First-principles data

Crystal & Space group & Case & Theory & Remark & Result \\
\hline
TmMg7 & Cmcm & (001) surface & r2SCAN & on (001), next to Tm & barrier to splitting adsorbed H2 in r2SCAN 0.07 eV; transition-state energy for splitting H2 in r2SCAN -0.14 eV \\
monoclinic CuNbO$_{3}$ & C2/m, No. 12 & (110) slab & r2SCAN & on (110), next to Cu and O & barrier to splitting adsorbed H2 in r2SCAN 0.89 eV; barrier to splitting gaseous H2 in r2SCAN 0.822 eV; energy of H2's fragments side by side in r2SCAN 0.67 eV; transition-state energy for splitting H2 in r2SCAN 0.82 eV \\
tetragonal SmZn$_{12}$ & I4/mmm, No. 139 & (101) slab & r2SCAN & on the first side of (101), next to Sm and Zn & barrier to splitting adsorbed H2 in r2SCAN 0.70 eV; barrier to splitting gaseous H2 in r2SCAN 0.472 eV; energy of H2's fragments side by side in r2SCAN -0.08 eV; transition-state energy for splitting H2 in r2SCAN 0.47 eV \\
hexagonal Zr$_{2}$NbB$_{6}$ & P6/mmm, No. 191 & (10$\bar{1}$3) slab & r2SCAN & on (10−13), next to B and Nb & barrier to splitting adsorbed H2 in r2SCAN 0.39 eV; barrier to splitting gaseous H2 in r2SCAN 0.02 eV; transition-state energy for splitting H2 in r2SCAN 0.02 eV \\
Hf4N5 & I4/m & (001) surface & r2SCAN & on (001), next to Hf and N & barrier to splitting adsorbed H2 in r2SCAN 0.48 eV; barrier to splitting gaseous H2 in r2SCAN 0.363 eV; energy of H2's fragments side by side in r2SCAN -0.13 eV; transition-state energy for splitting H2 in r2SCAN 0.36 eV \\
B6 Mn2 Y1(121) surface & #71 & - & r2SCAN & on (121), next to Mn & barrier to splitting adsorbed H2 in r2SCAN 0.05 eV; transition-state energy for splitting H2 in r2SCAN -0.12 eV \\
tetragonal Sc$_{5}$SiTe$_{4}$ & I4/m, No. 87 & (001) slab & r2SCAN & on (001), next to Sc and Si & barrier to splitting adsorbed H2 in r2SCAN 0.62 eV; barrier to splitting gaseous H2 in r2SCAN 0.41 eV; energy of H2's fragments side by side in r2SCAN 0.12 eV; transition-state energy for splitting H2 in r2SCAN 0.41 eV \\
Sc4TiN4 & I4/m & (001) surface & r2SCAN & on (001), next to Sc & barrier to splitting adsorbed H2 in r2SCAN 0.16 eV; barrier to splitting gaseous H2 in r2SCAN 0.075 eV; transition-state energy for splitting H2 in r2SCAN 0.07 eV \\